DFT results

| Crystal | Case | Method | Remark | Quadrupole coupling C_Q of ¹⁷O [MHz] | Field-gradient asymmetry η |
|---|---|---|---|---|---|
| amorphous InGaZnO4 (cooled at 3 K/ps) | O atom (bonded to 1 In and 2 Ga; 3.73 Å from the defect) at interstitial H (charge +1; as a hydroxyl; nearest metals Zn at 2.4 Å, Zn at 2.5 Å, In at 2.6 Å, In at 2.8 Å and Ga at 3.3 Å) | r²SCAN | such values missed their lab check; a learned potential made the glass | 6.05 | 0.08 |